elementary step SiH2OH* + * → SiHOH* + H* on Ru(0001); harmonic transition-state theory on r2SCAN+rVV10//rev-vdW-DF2 (remark: the same calculation in rev-vdW-DF2 missed its lab check on barriers; a bond is so stretched that an adsorbate may be little more than its pieces); 200 °C forward rate constant, log10(k/s⁻¹): 13.0; 300 °C forward rate constant, log10(k/s⁻¹): 13.0; 400 °C forward rate constant, log10(k/s⁻¹): 13.0; log10 of the reverse reaction rate per site in s⁻¹ at unit coverages and 300 °C: 10.0